DFT results

GaP, niobium dopant on a gallium site (NbGa), charge +1, spin 1/2, about D2d symmetry, nucleus: P with 4 Ga at 2.35 to 2.37 Å, 5.94 Å from the atom with the most spin, mean of 4 alike by HSE06 (remark: the isotropic part lacks core polarization) -> isotropic ³¹P hyperfine coupling constant -1.36 MHz, axial hyperfine parameter b of phosphorus-31 (with A∥ = a + 2b) -0.69 MHz